Simulation summary

Formula & Case & Theory & B–O_LG distance (LG: leaving group) [Å] \\
\hline
second intermediate in the aqueous cleavage of the B-O bond of B(OH)2-OSi(OH)3 (a cluster model of borosilicate glass) by acid hydrolysis with H3O⁺ & 4 further explicit waters, etchant at 1 mol/L, associative path; at this point: adduct & B3LYP-D4/C-PCM & 1.562 \\